{"compound": "MgMnBi2S4Cl2(010) surface", "space_group": "C2/m", "system": "slab thickness = 5.7 Å", "method": "DFT-HSE06", "remark": "not the ground state", "mean distance to the nearest neighbour [Å]": 2.480, "distance between the film's outermost nuclei [Å]": 3.959, "shortest distance between two atoms [Å]": 2.400}